AlNbO4 (P21/c) by r2SCAN meta-GGA (remark: doubtful) → effective mass of electrons 0.79 m0
Na2PH (I4mm) by r2SCAN meta-GGA → effective mass of electrons 0.48 m0
CaMg5P4 (P-3m1) by mBEEF → effective mass of electrons 0.48 m0
SrAu2O2 (I4_1/amd) by r2SCAN meta-GGA → effective mass of electrons 0.15 m0
Ba2HfPtO6 (Fm-3m) by TASK (remark: doubtful) → effective mass of electrons 0.46 m0
Rb2SrOsO6 (Fm-3m) by GGA-PBEsol → effective mass of electrons 0.78 m0
ScTaN2O (Pmc2_1) by r2SCAN+D3(BJ)-ATM → effective mass of electrons 0.76 m0
Mg4InGaBi2N8 (Pm) by mBEEF → effective mass of electrons 0.13 m0
SrCd2TeO6 (R-3) by r2SCAN+D4 → effective mass of electrons 0.31 m0
K2Ca2IBr5 (P1) by GGA-PBEsol → effective mass of electrons 0.36 m0
Ba4SiGeTe4Se4 (Pm) by GGA-PBEsol → effective mass of electrons 0.38 m0
Cs4HCl2Br (P2/m) by r2SCAN+D4 (remark: doubtful) → effective mass of electrons 0.68 m0
LuInB2O6 (R-3) by r2SCAN meta-GGA → effective mass of electrons 0.55 m0
Ga4AlP5 (I-4) by mTASK (remark: doubtful) → effective mass of electrons 0.31 m0
CdY2PbO6 (R3) by DFT-LDA → effective mass of electrons 0.43 m0
InBiS3 (Pnma) by r2SCAN+D3(BJ)-ATM → effective mass of electrons 0.39 m0